Computed values

r²SCAN+rVV10 run on interstitial O at the coincidence interface of Si-terminated CoSi2(111) with two sheets of graphene, one solute atom per 1.10 nm², matched at 3:7 surface cells, rotated by 10.9°, graphene strained by 0.1% and 0.1% (remark: not checked against measurements; an idealized interface, with no sites tried inside the graphene) finished: E_seg,min (bulk interstitial reference in CoSi2, negative = bound) = -1.47 eV
r2SCAN meta-GGA run on interstitial B at the coincidence interface of Si-terminated CoSi2(111) with N-terminated WC-type TaN(0001), one solute atom per 0.86 nm², matched at 7:12 surface cells, rotated by 10.9°, TaN strained by -2.2% and -2.2% (remark: not checked against measurements; an idealized interface, with no sites tried inside the TaN; a lower structure may exist; the clean interface may be only metastable) finished: E_seg,min (bulk interstitial reference in CoSi2, negative = bound) = -3.01 eV
RPBE run on interstitial F at the coincidence interface of Si-terminated CoSi2(111) with bcc Ta(110), one solute atom per 1.22 nm², matched at 5:8 surface cells, rotated by 24.7°, Ta strained by 0.5% and -1.5% (remark: not checked against measurements; an idealized interface, with no sites tried inside the Ta) finished: E_seg,min (bulk interstitial reference in CoSi2, negative = bound) = -1.92 eV
RPBE run on interstitial B at the Si-terminated CoSi2(111)/Ti(0001) coincidence interface, one solute atom per 0.86 nm², matched at 7:12 surface cells, rotated by 10.9°, Ti strained by -2.2% and -2.2% (remark: not checked against measurements; an idealized interface, with no sites tried inside the Ti; the partner has distorted; the interface was relaxed in a higher electronic state) finished: E_seg,min (bulk interstitial reference in CoSi2, negative = bound) = -3.09 eV